Compound & Symmetry & System & Functional & Remark & Surface energy [J/m2] \\
\hline
tetragonal PbWO$_4$ (001) & - & 11.9 Å thin film & LDA & doubtful: it includes the strain energy of another functional's geometry & 0.43 \\
CePt2Si2 & P4/nmm & (100) surface, 6.3 Å film & PBEsol & - & 1.64 \\
TaWN2 & P3m1 & (11-20) surface, 4.6 Å film & PBEsol & doubtful: it includes the strain energy of another functional's geometry & 1.67 \\
TiHfCN (11$\bar{2}$0) & R3m, no. 160 & 4.7 Å thin film & PET-MAD-S 1.6 (machine-learned potential) & - & 3.71 \\